[DD-r²SCAN] sinoite (Si2N2O), substitutional Bi on the Si site (BiSi), net magnetization 1 μB (q = -2), 0 μB (q = -3), metastable geometry for q = -2 (remark: it has rearranged away from the named sites; one charge is never the lowest (negative U); the same atoms are lower as another defect): mass-weighted atomic displacement between the relaxed -2 and -3 charge states = 17.00 amu^½ Å, ΔR_max between charge states -2 and -3 = 1.06 Å